At the HSE06 hybrid DFT level, monoclinic MoYN3 (P21/m) shows a CBM effective mass of 0.83 m₀.